First-principles data

Q: What does GFN1-xTB (tight binding) give for In$_{2}$Al$_{2}$NAs$_{3}$ in P3m1, No. 156?
A: The lowest optical phonon at the zone centre (negative if imaginary) is -31.87 cm⁻¹.

Q: What does optB88-vdW give for HfZrTiS6 in P312 (on the lattice of HfZrTiSe6)?
A: The computed band gap is 0.83 eV.

Task: estimate the HSE06 result for ZrRh$_{3}$B in Pm$\bar{3}$m, No. 221.
Answer: volume 13.7 Å³ per atom

Q: What does PBEsol give for InAlP$_{2}$ in P$\bar{4}$m2, No. 115 (+3% (100) biaxial strain)?
A: The volume is 23.7 Å³ per atom.